First-principles data

At the DFT-HSE06 level, BaInIrO6 (P312) shows a calculated band gap of 0.94 eV.